Calculated properties

PBEsol ΔSCF on r2SCAN geometries gives Cl on O's site next to interstitial F in monoclinic ZrO2 [P21/c] (charge 0, on the O site with 3 Zr at 2.05 to 2.16 Å, atom: Zr with 6 O at 2.05 to 2.34 Å, 1 F at 2.35 Å and 1 Cl at 2.90 Å, 2.2 Å from the defect) (remark: such values missed their lab check, which had only other elements) a Zr 3d core-level shift relative to the perfect crystal of 0.30 eV.
HSE06 ΔSCF on r2SCAN geometries gives the oxygen–oxygen complex (O_{i}–O_{i}) in HfZrO4 (hafnium zirconium oxide) [#7] (polar orthorhombic phase, Hf and Zr in alternate (001) planes, charge 0, on the O site with 2 Zr at 2.04 to 2.16 Å and 1 Hf at 2.13 Å, atom: Zr with 8 O at 2.03 to 2.31 Å, 2.1 Å from the defect) (remark: such values missed their lab check, which had only other elements) a Zr 3d core-level shift relative to the perfect crystal of -0.12 eV.
r2SCAN ΔSCF on HSE06 geometries predicts that a Zr atom (bonded to 6 O at 1.99 to 2.20 Å; 2.4 Å from the defect's centre; 3.8 Å into the orthorhombic Hf0.5Zr0.5O2 from the interface) at an O vacancy (charge +2; 3.0 Å into the orthorhombic Hf0.5Zr0.5O2 from the interface) in a stack of amorphous SiO2 with an orthorhombic Hf0.5Zr0.5O2(100) overlayer (remark: atoms' shifts narrowly missed their lab check; one small model of the interface; the alloy is an ordered stand-in) has a core-level Zr 3d binding-energy shift (relative to the mean line inside the orthorhombic Hf0.5Zr0.5O2 without the defect) of 0.31 eV.
r2SCAN ΔSCF on HSE06 geometries gives a Zr atom (bonded to 5 O at 1.97 to 2.26 Å and 1 H at 1.97 Å; bonded to the added H; 0.9 Å into the amorphous ZrO2 from the interface) at interstitial H (charge -1; 0.1 Å into the amorphous Al2O3 from the interface) in a stack of ZrO2 on Al2O3 (both amorphous) (remark: atoms' shifts narrowly missed their lab check; one small model of the interface) a change in the same atom's Zr 3d binding energy on introducing the defect of -0.43 eV.